DFT results

crystal  symmetry  system  functional  remark  computed band gap [eV]  experimental value
GeO2  -  (001) film, about 10 Å thick, with Te for the outermost O  SOGGA  -  0.00  -
Ag8Sn  I4/mmm  (001) surface, 8.1 Å film  r²SCAN+SOC  -  0.00  -
Pb2CdSe3  P-3m1  -  vdW-DF-C09  -  0.51  -
Ni4Cu4Zn  #139  (001) facet, slab thickness = 3.6 Å  DFT-HSE06  -  0.00  -
eta-AuSn4  #68  (010) facet, slab thickness = 11.8 Å  HSEsol  -  0.00  -
TaWSi4  #123  -  DFT (LDA)  -  0.00  -
Sc2ZrN3  #164  (10-10) facet, slab thickness = 8.3 Å  optB88-vdW  -  0.00  -
Hf2N2Se  #71  (100) facet, slab thickness = 7.1 Å  DFT-HSE06  -  2.18  -
Hf5Fe4Ga  #123  (110) facet, slab thickness = 8.8 Å  DFT-HSE06  -  0.00  -
CoAu2AgIn  #156  (11-20) facet, slab thickness = 4.3 Å  DFT-r2SCAN  -  0.00  -
SrPd2Al  #59  (010) facet, slab thickness = 13.8 Å  DFT-HSE06  -  0.00  -
Ac2Cd2AsPO2  #74  -  DFT-HSE06  -  1.86  -
Fe2Pt2Ni5  -  (100)-oriented film, around 12 Å in thickness, indices relative to the ordered structure's axes, outermost Ni exchanged for Mn  DFT-HSE06  -  0.00  -
sulfur (S)  #15  -  revM11  -  7.44  S (Fddd): band gap 2.6 eV (300 K)
Rh8In  #139  (100) facet, slab thickness = 8.1 Å  DFT-PBEsol  -  0.00  -
BaCrS2  #129  (100) facet, slab thickness = 11.4 Å  DFT-HSE06  doubtful  0.91  -
MgFe2  #194  (10-10) facet, slab thickness = 4.1 Å  DFT-HSE06  -  0.00  -
Pd2Ni2AgIn5  P3m1  (11-20) surface, 6.6 Å film  DFT-HSE06  -  0.00  -
Ru2CuAl3  #123  -  DFT-HSE06  -  0.00  -
Ti4C3O  #166  -  DFT-HSE06  -  0.00  -
infinite-layer PrNiO2  -  -  DFT-HSE06  doubtful  0.00  -
RhSbSe4  #12  2D form, 3 layers thick  rVV10  -  0.35  -
KPbP  P63mc  (11-20) surface, 4.1 Å film  DFT-HSE06  -  1.51  -
potassium hexafluoroiridate(V) (KIrF6)  -  (11-20)-oriented film, around 8 Å in thickness, indices relative to the ordered structure's axes, outermost F exchanged for Cl  optPBE-vdW  -  0.00  -